DFT results

According to r2SCAN meta-GGA, the (001) Ga4IrLa2Pd3 surface (#115) (terminated by Pd over 2 Ga) has a work function φ of 4.20 eV. At the r2SCAN meta-GGA level, the (001) AlGePr surface (#109) (terminated by half a layer of Al over Pr) shows a work function φ of 3.81 eV. At the r2SCAN meta-GGA level, the (001) surface of Zr3Rh7Si4 (C2/m) (ending in half a plane of Zr over Rh) shows a work function φ of 3.97 eV. At the r2SCAN meta-GGA level, the (0001) Ge3V5 surface (#193) (terminated by half a layer of V over V3Ge3) shows a work function φ of 3.85 eV.